With hybrid DFT (HSE06), we obtain for Zn7S2Se3Te2 in R3m a calculated bandgap of 1.34 eV.